Calculated properties

HSE06 predicts that Au substituting for Zn in Mg4NiZn [Fmmm] (1 in 4) has a density of states within about 0.4 eV of the Fermi level of 0.330 states/eV per atom.
PBEsol predicts that the Pd$_2$AuSi$_4$ (10$\bar{1}$1) surface [R$\bar{3}$m] (10.0 Å film) has a work function of 4.86 eV.
HSE06 gives the Pt$_3$Ni (11$\bar{2}$0) surface [R$\bar{3}$m] (4.1 Å film) a work function of 4.68 eV.
LDA gives the Pb$_{Sn}$ defect in SnGe$_4$SSe$_4$ [R3m] (1 in 4) a calculated widest gap near the Fermi level of 0.250 eV and a calculated gap between filled and empty levels of 0.250 eV.